Computed values

We ran r2SCAN+rVV10 shifted to the HSE06 gap on C4H14I6N2Pb in P21/c and found that its refractive index at 589 nm (at 28° from c) is 2.11, its refractive index at 589 nm (along b) is 2.16 and its refractive index at 589 nm (at 20° from a) is 2.25.
When Y3Mg3RhPtCu in P-6 is calculated with r2SCAN meta-GGA, the energy of formation is -0.63 eV per atom.